First-principles data

Crystal, Space group, Method, Bulk modulus B_0 [GPa]
L21 Fe2VSi, -, r²SCAN, 209
Ru3Rh, P63/mmc, r²SCAN, 327
scandium antimonide (Sc5Sb2), C2/c, r²SCAN+rVV10, 69
zirconium zinc oxide (Zr3ZnO), Cmcm, LDA, 154
ZnSbO3, R3, r²SCAN+rVV10, 135
intermetallic Hf2Ni, C2/m, r²SCAN, 130
lithium cadmium vanadium oxide (LiCdVO4), Cmcm, r²SCAN+U, 97
Ca2FeTeO6, P21/c, r²SCAN+U, 143
HfTi2N3, C2/m, r²SCAN, 271
L11 PdAg, R-3m, r²SCAN, 143
MgCo7B16O32, C2, r²SCAN+U, 191
MnFe4, Fmmm, r²SCAN, 110
calcium lutetium oxide (CaLu2O4), Pnma, r²SCAN, 127
P2S7, P21/c, r²SCAN+rVV10, 12
zinc manganese oxide (Zn2Mn3O8), P4332, r²SCAN, 163
potassium barium tantalum oxide (K2BaTa2O7), I4/mmm, r²SCAN+rVV10, 117